gas-phase conversion of Ga(OH)₂F to Ga(OH)₃ via protonolysis by H₂O with release of HF
functional: collision-limit rate theory on CCSD(T)//ωB97X-D3(BJ)
remark: the same calculation in ωB97M-V missed its lab check on rates; no saddle was found, and the real rate may be far lower
upper-bound log₁₀[k_∞(100 °C)/(cm³ molec⁻¹ s⁻¹)]: -12.9
upper-bound log₁₀[k_∞(200 °C)/(cm³ molec⁻¹ s⁻¹)]: -12.2
upper-bound log₁₀[k_∞(300 °C)/(cm³ molec⁻¹ s⁻¹)]: -11.7
upper-bound log₁₀[k_∞(400 °C)/(cm³ molec⁻¹ s⁻¹)]: -11.4

interstitial oxygen impurity just beneath the (101̄1) face of ruthenium, weakest-bound of 3 O_ads per cell (4.5 nm⁻²) taken to its lowest-energy O_sub site ≤ 2.15 Å deep, the rest remaining O_ads
functional: rev-vdW-DF2
largest O-induced displacement of a host atom (all O atoms in the cell combined): 0.57 Å
E_strain of the host lattice (whole cell, due to all O atoms): 2.10 eV

an N dangling bond (backed by two Si and one Ga) with added F near the interface of Si3N4 on the polar faces of Al0.25Ga0.75N, 1.3 Å into the amorphous Si3N4 from interface 1, the metal face, (0001), of Al0.25Ga0.75N against Si3N4
functional: DFT (r2SCAN)
remark: one site in one model; one charge is only metastable; the glass itself may hold the carrier; a lower structure may be missing; the passivant also bonds to other atoms; the passivant doesn't stay bonded at the defect; the defect moves or rebonds away from this site; the same calculation in HSE06 missed its lab check
0/-1 CTL relative to the Al₀.₂₅Ga₀.₇₅N VBM: -0.35 eV

1T-hafnium(IV) sulfide in No. 164, iridium-on-hafnium substitution (IrHf)
functional: DD-RSH-CAM
remark: a further charge may be stable
highest thermodynamically stable charge state: 0.00 e
q_min (lowest stable charge state): -1 e

beta-Ga2O3 in C2/m, Hf on Ga's site next to a vacancy of Ga, on the Ga site with 4 O neighbours at a mean 1.84 Å and the Ga site with 4 O neighbours at a mean 1.84 Å, net spin 2 μB at charge +2 and 1 μB at charge +1
functional: DFT (r2SCAN)
remark: the spin is unsure; one charge is never the lowest (negative U); the pair isn't bound at some charges; this method missed its lab check
(+/2+) defect level above the top of the valence band: 0.37 eV
(+/2+) defect level below the bottom of the conduction band: 2.65 eV

single Ni adatom on 1L-MoSe₂
functional: rev-vdW-DF2
remark: the same calculation in r2SCAN+rVV10 missed its lab check on barriers
hopping diffusion barrier E_hop along the lowest-barrier direction: 0.883 eV

HfAl₃ in No. 139, isolated 1.41 nm thick (112) slab, D0_22, 6 atomic layers thick, T = 300 K, transport along [111̄]
functional: RPBE on rescaled r2SCAN geometries
remark: not checked against measurements
ballistic Landauer conductance per width: 6.56 G₀/nm
ballistic conductance per unit cross-sectional area: 0.356 ×10¹⁵ S/m²
bulk-normalized ballistic conductance per area: 0.752
ratio of electrical conductivity to that of the bulk for a common constant relaxation time: 0.451

amorphous SiO2 with 4.1 OH per nm², band of the bend of OH bonded to Si (mixed with the antisymmetric Si-O stretch of O bonded to two Si; the higher in wavenumber of 2 such; one mode per cell) at the reacting site before the step O-H* + O-SiH3* → (O)2SiH2* + H2 (earlier: SiH3(NiPr2) binds at O-H and loses NiPr2 as HNiPr2), 1.5 nm² cell
functional: r2SCAN+rVV10
remark: such values missed their lab check in r2SCAN+rVV10; one small patch, and a learned potential made the glass
harm. freq.: 1107 1/cm

O-vacancy defect near the HfO₂(100) (orthorhombic)/Al₂O₃ (amorphous) interface, 4.6 Å into orthorhombic HfO₂ from interface 2, site bonded to 3 Hf
functional: HISS
remark: one site in one model; a metastable level in HSE06; the same calculation in HSE06 missed its lab check
E(0/-1) − E_v, orthorhombic HfO₂: 6.26 eV
E(-1/-2) − E_v, orthorhombic HfO₂: 5.90 eV

vanadium(III) nitride in No. 187, vacancy-assisted hafnium migration, replacing vanadium, with a vanadium-site vacancy as its partner
functional: DFT (r2SCAN)
remark: a structure wasn't relaxed in its final electronic state
Q_Bader(Hf), lowest-energy state: 2.03 e
magnetic moment of the hafnium atom in the minimum-energy configuration: 0 Bohr magnetons
relaxation volume in the lowest-energy state: 4.9 Å^3
minimum Hf-N distance in the ground state: 2.09 Å

Pt_3/RuO₂(110) (clean surface), lowest-energy structure lying parallel to the surface
functional: DFT-PBEsol
remark: the slab's magnetism may be an artefact
smallest Pt-Pt separation within the cluster: 2.48 Å
shortest bond length to surface O: 1.98 Å
cluster net charge from Bader analysis: 0.47 e
net Hirshfeld spin moment of the cluster: 0.4 Bohr magnetons
adhesion energy relative to the free cluster frozen in its supported geometry (positive = bound): 5.86 eV

Ge vacancy with added 3 H near the interface of pseudomorphic Si0.5Ge0.5 on Si(001), z = 3.5 Å into Si₀.₅Ge₀.₅, with z = 0 at interface 1
functional: DFT (r2SCAN)
remark: one site in one model; a nearby site is lower; a lower state of another sort isn't counted; not checked against measurements
binding energy (positive if bound) relative to 3 separate atoms of interstitial H 8.1 Å into the Si0.5Ge0.5 (Fermi level at the VBM of Si0.5Ge0.5): 5.86 eV

platinum dialuminide in No. 225, freestanding 0.76-nm-diameter nanowire oriented along the [110] direction, longitudinal transport at 300 K, one 11-atom Al₇Pt₄ unit per period
functional: RPBE on rescaled r2SCAN geometries
remark: not checked against measurements; very sensitive to the Fermi level; run without spin, though it may be magnetic
G_ball: 3.72 G₀
ballistic conductance per unit cross-sectional area: 0.623 ×10¹⁵ S/m²
bulk-normalized ballistic conductance per area: 0.720
ratio of electrical conductivity to that of the bulk for a common constant relaxation time: 0.340

Si substituting for Co at the coincidence interface of B20 CoSi(001) with bcc Ta(110), substituting on the most open Co site, one antisite atom per 1.15 nm², matched at 6:15 surface cells, rotated by 1°, Ta strained by 2.7% and -3.2%
functional: DFT (r2SCAN)
remark: not checked against measurements; an idealized interface, with no sites tried inside the Ta; r2SCAN probably overstates its magnetism; the host has moments that may be an artifact; the interface was relaxed in a higher electronic state
E_seg vs. substitutional solute in bulk CoSi (E_seg < 0: segregation favored): -1.45 eV

O_i near the o-Hf₀.₅Zr₀.₅O₂(100)/a-SiO₂ interface, 3.0 Å into the orthorhombic Hf0.5Zr0.5O2 from interface 2, bonded to 1 Hf + 2 Zr at charge +1, bonded to 1 Hf + 2 Zr at charge -2
functional: hybrid DFT (HSE06)
remark: one site in one model; includes a wider rearrangement of the stack; the defect moves or rebonds away from this site; its depth differs with its charge; this method missed its lab check; includes rebonding
mass-weighted distortion ΔQ (+1/0): 14.2 amu^½ Å

a-Si₄O₅N₂, reaction Si-O + HCl → Si-Cl + H-O of one molecule with one Si-O bond, breaking one 1.64 Å bond picked so that both TS and product lie low in energy, where the target Si bonds to 3 O and 1 N and the outgoing O has 2 bonds to Si meeting at 94°
functional: r2SCAN+rVV10
remark: a learned potential made the glass
computed E_LUMO − E_HOMO at Γ for the starting cell without the molecule: 3.99 eV
computed Γ–Γ gap of the periodic cell at the reactant-complex geometry: 4.00 eV
computed E_LUMO − E_HOMO at Γ for the TS cell: 4.20 eV
computed supercell band gap at Γ in the product state: 3.96 eV

amorphous In-Zn oxide (In:Zn = 1:2), O atom (bonded to 1 In and 3 Zn; 2.64 Å from the defect) at an O vacancy holding one H (charge -1; as H on metal; the missing O was bonded to 4 Zn; nearest metals Zn at 1.7 Å, Zn at 1.8 Å, Zn at 2.3 Å, Zn at 3.2 Å and Zn at 3.4 Å)
functional: HSE06 on r2SCAN geometries
remark: such values missed their lab check; a learned potential made the glass; it may ionize in a larger cell; metals trap two of the electrons, and in HSE06 such forms are almost never as stable as charge +1; includes a lasting rearrangement of the glass
C_Q(¹⁷O): 4.08 MHz

Si₀.₅Ge₀.₅(100) surface with OH bound to the Si atom and H to the Ge atom of each dimer, on alternating sides of the row, N atom (in C11H24N3Zr; bonded to 2 C and Zr; one of 2 alike) of reacted ZrCp(NMe2)3 (turned into C11H24N3Zr (with H from the slab, on O)), areal coverage of 0.82 per square nanometer
functional: HSE06 ΔSCF on r2SCAN+rVV10 geometries
remark: its lab check passed, but had no case like this; one random arrangement of the alloy; other products may be lower
N 1s BE (vs. E_vac of the adsorbate-free surface, one-point calibration to experiment): 401.74 eV

a-InGaZnO (In:Ga:Zn = 4:2:3), Zn atom (bonded to 4 O; 4.00 Å from the defect) at an O vacancy with one H 3.5 Å away (charge -1; as H on metal; the missing O was bonded to 3 In and 1 Zn; the metals nearest to the vacant site are In at 1.9 Å, In at 2.2 Å, In at 2.2 Å, In at 2.4 Å and Zn at 2.9 Å)
functional: DFT (r2SCAN)
remark: such values missed their lab check; a learned potential made the glass; it may ionize in a larger cell; metals trap two of the electrons, and in HSE06 such forms are almost never as stable as charge +1; the sign means little, as η is near 1
⁶⁷Zn NMR quadrupolar coupling parameter C_Q: -17.8 MHz
electric field gradient asymmetry parameter: 0.93

gas-phase dissociative ionization e⁻ + MnEt(CO)5 → MnEt(CO)4⁺ + CO + 2 e⁻
functional: PBE0-D3(BJ)//ωB97X-D3(BJ)
remark: not checked against measurements; the double hybrid and the other functionals disagree
thermochemical onset at 0 K: 8.81 eV

H-terminated Si(110) (one H per surface Si atom), etch step (*Si)SiH3 + *Si-H → *Si-*Si + SiH4(g) (SiH4 leaving, with a neighbour's H; once the site has reacted with 2 H2), cell area 1.25 nm²
functional: r2SCAN+rVV10
remark: the saddle covers only part of the step; so low a frequency is only rough
lower bound for the imaginary wavenumber at the transition state: 48 1/cm

gaseous PhSH, name: benzenethiol
functional: G0W0@ωB97X-D3(BJ)//ωB97X-D3(BJ)
binding energy of the occupied level numbered 1 from the HOMO, degenerate sets counted once: 8.4 eV
binding energy of the occupied level numbered 2 from the HOMO, degenerate sets counted once: 9.4 eV
binding energy of the occupied level numbered 3 from the HOMO, degenerate sets counted once: 10.8 eV
binding energy of the occupied level numbered 4 from the HOMO, degenerate sets counted once: 12.0 eV
binding energy of the occupied level numbered 5 from the HOMO, degenerate sets counted once: 12.5 eV
binding energy of the occupied level numbered 6 from the HOMO, degenerate sets counted once: 13.0 eV

the gas-phase ligand exchange NiHCl + SiH4 → NiH2 + SiH3Cl
functional: r2SCAN-D4//ωB97X-D3(BJ)
remark: not checked against measurements; the saddle lies below the separated products
activation enthalpy ΔH‡ at 298 K for the triplet pathway from isolated reactants: 27.7 kJ/mol

layered hexagonal (held flat) AlN with Y on 33.3% of the cation sites, clamped to the wurtzite phase's (0001) plane at -3% biaxial strain, one quasi-random Al32Y16N48 cell
functional: HSE06 on r2SCAN+rVV10 geometries
remark: not checked against measurements
relative energy with respect to the wurtzite film: 465.5 meV per formula unit

AlMo₃ in No. 223, copper-on-molybdenum substitution (CuMo), element-rich limits at μ_i = μ_i(pure element) or where a vacancy formation energy reaches zero, other compounds neglected
functional: RPBE on r2SCAN geometries
remark: not checked against measurements
defect formation energy of dissolved Cu, Mo-rich chemical potentials, bulk Cu reference: 1.66 eV
defect formation energy of dissolved Cu, Al-rich chemical potentials, bulk Cu reference: 1.35 eV

TaSi2 in P6222, C trapped at a vacancy of Ta, C next to 4 Si
functional: PBEsol on rescaled r2SCAN geometries
remark: not checked against measurements
binding energy of interstitial carbon to the vacancy excluding ZPE (positive for attraction): 1.02 eV
zero-point-corrected vacancy binding energy E_bind of interstitial C (ZPE from r2SCAN, positive when binding is favorable): 1.05 eV

hexagonal lanthanum sesquioxide, complex of interstitial hydrogen and an aluminum-on-lanthanum substitution (Hᵢ–Al_La), charge -1, Cs symmetry, local vibrational mode: the 3rd highest of 7
functional: PBEsol at r2SCAN's lattice
harmonic wavenumber for a supercell of 70 lattice sites with single-k-point sampling: 771 1/cm

V monomer on Ni(111)
functional: transition-state theory on r2SCAN+rVV10 with RPBE's prefactor
remark: this method missed its lab check on barriers; functionals disagree on its spin; only a scale, as the barrier is under 3 kT
hopping rate per path in the easiest direction at 25 °C: 1.4e+11 s⁻¹
hopping rate per path in the easiest direction at 100 °C: 2.6e+11 s⁻¹
hopping rate per path in the easiest direction at 250 °C: 5e+11 s⁻¹
hopping rate per path in the easiest direction at 400 °C: 7.2e+11 s⁻¹

h-boron nitride in No. 194, complex of boron on the nitrogen site and boron on the nitrogen site (BN–BN), at the measured lattice, charge -2, atom: B with 4 B at 1.58 to 1.90 Å, part of the defect
functional: r2SCAN ΔSCF
remark: such values missed their lab check, which had only other elements
binding-energy shift of the B 1s photoemission peak from its position in the defect-free material: -7.01 eV
initial-state contribution to the B 1s core-level shift relative to the perfect crystal: -5.82 eV
final-state relaxation contribution to the B 1s BE shift from the perfect-lattice value: -1.19 eV

one H atom on free-standing monolayer h-BN with a six-atom hole (one ring) whose 6 rim atoms each carry one H, at the maximum of the minimum-energy path through the sheet
functional: r2SCAN+rVV10
remark: a lower path may be missing; changing places with one of the sheet's atoms may be far easier; changing places with one of the sheet's atoms is probably far easier
perpendicular distance to the sheet mid-plane: 0.03 Å
Bader charge on H: -0.03 e
H magnetic moment integrated in the PAW sphere: 0.35 Bohr magnetons
shortest distance from the guest H to the sheet's H: 1.70 Å
greatest distance by which a membrane atom is displaced: 0.40 Å
deformation energy E_def of the sheet: 0.02 eV

S substituting for Si at the coincidence interface of tetragonal MoSi₂(110) with O-terminated α-quartz SiO₂(0001), energetically preferred site, 1.59 nm² of interface per solute atom, 9:7 surface cells matched at 19°, mismatch strain of 4.4% and 4% taken up by SiO₂
functional: DFT (r2SCAN)
remark: an idealized interface, with no sites tried inside the SiO2; the partner has distorted
shortest S-Mo distance from the solute: 2.30 Å
shortest S-O distance from the solute: 2.98 Å
shortest S-Si distance from the solute: 3.14 Å
net atomic charge of the S solute (Bader): -0.90 e
V_Voronoi of the S solute: 20.2 Å^3

reaction Rh(EtCp)(cod)* → Rh(cyclo[CH2CH2CHCHCH2CHCHCH])(EtCp)* + H* on Rh(211), cod: 1,5-cyclooctadiene
functional: harmonic transition-state theory on rev-vdW-DF2
remark: this method missed its lab check on barriers; an adsorbate's ring lies on the surface, and has nearly left its metal
log₁₀ of the forward rate constant k_f (s⁻¹) at 200 °C: 9.1
log₁₀ of the forward rate constant k_f (s⁻¹) at 300 °C: 9.8
log₁₀ of the forward rate constant k_f (s⁻¹) at 400 °C: 10.3
base-10 logarithm of the per-site reverse rate constant in s⁻¹ at 300 °C and unit coverages: -0.4